Calculated properties

* Sr2HfSnO6 in Fm-3m, cubic: r2SCAN (remark: doubtful) directional harmonic mean hole mass ⟨1/mh*⟩⁻¹ 1.217 m0